Formula, Space group, System, measured, Method, Remark, Static relative permittivity
orthorhombic Ca5TeSe4, No. 71, -, -, PBEsol, -, 12.6
hexagonal BaSr2BPO3, No. 186, -, -, PBEsol, -, 13.5
tetragonal Cs2ScCl5 (cesium scandium chloride), No. 123, -, -, r2SCAN, -, 6.4
cubic K2HfTeO6, No. 225, -, -, LDA+U, -, 16.3
tetragonal AgBS2, No. 122, -, -, r2SCAN, -, 9.4
trigonal KPtO6I, No. 149, ε_biax = +1.5% in the (11-20) plane, -, r2SCAN, -, 7.0
rhombohedral Lu4SiGe3O14, No. 166, -, -, PBEsol, -, 19.7
cubic Au3TaSe4 (gold tantalum selenide), No. 215, -, -, PBEsol, doubtful, 9.3
monoclinic Al4TeS3, No. 8, -, -, r²SCAN+D3(BJ)-ATM, -, 7.4
monoclinic Y2O3, C2/m, +1.12% shear strain between [100] and [010], "unstrained Y2O3 (cubic, Ia-3): static permittivity = 15", PBEsol, -, 21.8
rhombohedral Y2ZnGeO6, No. 148, -, -, PBEsol, -, 37.4
SrCu2SiS3Se, P1, -, -, r2SCAN, -, 10.6